DFT results

1. amorphous Si3N4 with 4.3 × 10¹⁴ F/cm² and 4.3 × 10¹⁴ NH/cm², etch step (*N)3SiF + CF4(g) → (*N)2SiF2 + *N(CF3) (CF4 breaking the Si-N back bond), Si site with initial bond lengths Si-F 1.58 Å and Si-N 1.73, 1.77, 1.80 Å, breaking the 1.73 Å bond, 1.16 nm² cell: RPBE//r2SCAN+rVV10 (remark: r2SCAN+rVV10 missed its lab check on barriers; a lower path may exist; a structure isn't fully relaxed; its edge-sharing tetrahedra may be unusually reactive; one patch of a glass that a learned potential made; one site of one small amorphous model; the surface is metastable, as it has a lower form) activation barrier (from the adsorbed state) 3.90 eV, transition-state energy (relative to the separated reactants) 4.03 eV, reverse barrier 2.33 eV, overall barrier (largest rise from any state to a later one) 4.03 eV
2. gas-phase ligand exchange Al(CH3CH(CH3)O)(CH3)2 + GeH4 → AlH(CH3CH(CH3)O)(CH3) + GeH3CH3: r2SCAN-D4//ωB97X-D3(BJ) (remark: not checked against measurements) reaction enthalpy at 298 K 19.8 kJ/mol
3. zinc blende Zn0.67Mg0.33O with Y on 12.5% of the cation sites and compensating vacancies on 6.25% of the cation sites, stress-free, one quasi-random Zn23Mg16Y6O48 cell: r2SCAN+rVV10 effective coordination number of Zn 4.0, mean bond length of Zn 1.973 Å, effective coordination number of Mg 4.0, mean bond length of Mg 1.959 Å, effective coordination number of Y 4.5, mean bond length of Y 2.207 Å
4. gas-phase dissociation MgCpCl⁺ → MgCl⁺ + Cp: ωB97M-V//ωB97X-D3(BJ) (remark: not checked against measurements) dissociation energy at 0 K 2.45 eV
5. NbN [P-6m2], Os impurity, chemical potentials bounded by the elemental phases or spontaneous vacancy formation, competing compounds not considered: optB86b-vdW on r2SCAN geometries (remark: the same calculation in r2SCAN missed its lab check; may not be converged with the cell's size; this route is in doubt) equilibrium activation energy of diffusion by N vacancies, from its most stable site (Nb-rich) 6.97 eV, equilibrium activation energy of diffusion by N vacancies, from its most stable site (N-rich) 14.98 eV
6. BN [F-43m], recoiling B atom, bonded to 4 N, 184-atom cell at 0 K, kicked along [1 1 0.17], 28° from pointing at a bonded neighbour, on a line that passes 0.3 Å from the B atom 2.5 Å ahead, one trajectory after a recoil of 51.4 eV: r2SCAN molecular dynamics kinetic energy of the struck atom (at 2.23 fs) 41.39 eV, kinetic energy of the struck atom (at 3 fs) 33.82 eV, kinetic energy of the struck atom (at 4.7 fs) 26.92 eV, kinetic energy of the struck atom (at 6.7 fs) 18.66 eV, kinetic energy of the struck atom (at 10.33 fs) 11.34 eV, kinetic energy of the struck atom (at 15.02 fs) 8.46 eV
7. InGaZnO4 [P2/m], native oxygen interstitial neighboring tungsten on the indium site, ordered-cation cell, In site, coordination number 6 (O), d_avg = 2.19 Å, M = 1 μB (q = +2), M = 0 μB (q = +1), metastable at q = +1: DD-r2SCAN (remark: one charge is never the lowest (negative U)) mass-weighted displacement ΔQ between the charge states (+2/+1) 4.94 amu^½ Å, largest displacement of an atom between the charge states (+2/+1) 0.23 Å
8. ZrSiO4 [I4_1/amd], interstitial hydrogen, charge 0, spin 1/2, about C1 symmetry, nucleus: O with 1 Si at 1.61 Å and 2 Zr at 2.19 Å, 2.19 Å from the atom with the most spin: PBEsol on HSE06 geometries (remark: this charge is never the stable one; the sign means little, as η is near 1) quadrupole coupling eQVzz/h of ¹⁷O -2.39 MHz
9. the aqueous cleavage of the Si-O bond of SiH2(SiH3)-OH (a cluster model of silicon) by water, 3 further explicit waters, in pure water, associative path: PBE0-D3(BJ)/SMD//B3LYP-D4 (remark: this method missed its lab check) Gibbs energy barrier at 25 °C (largest rise from the reactants or any minimum reached first) 88.3 kJ/mol, log10 of the Eyring rate per bond in s⁻¹ (25 °C, in pure water) -2.7
10. rhombohedral Sb2Te3 [R-3m], interstitial Li: DD-RSH-CAM (remark: a lower state may be missing; this method missed its lab check) highest stable charge 1 e, lowest stable charge 0.00 e
11. MoSi2 [I4/mmm], Re impurity, chemical potentials bounded by the elemental phases or spontaneous vacancy formation, competing compounds not considered: PBEsol on r2SCAN geometries (remark: the same calculation in r2SCAN missed its lab check; may not be converged with the cell's size; this route is in doubt) equilibrium activation energy of diffusion by Mo vacancies, from its most stable site (Mo-rich) 10.11 eV, equilibrium activation energy of diffusion by Mo vacancies, from its most stable site (Si-rich) 8.30 eV
12. Al2O3(0001) (α phase) with a hydroxylated surface of 5.1 terminal and 5.1 bridging OH per square nanometre, etch step *Al + *OH + HBr(g) → *Al-Br + H2O(g) (HBr turning OH into H2O), cell area 1.37 nm²: r2SCAN+rVV10 (remark: other bonds change too; the saddle covers only a later part of the step) change in the cell's outward dipole (at the transition state, from the surface before the step) 0.47 e Å